DFT results

Task: estimate the PET-OMat-S (machine-learned potential) result for Nb₂As (#139).
Answer: ΔHf -0.4 eV per atom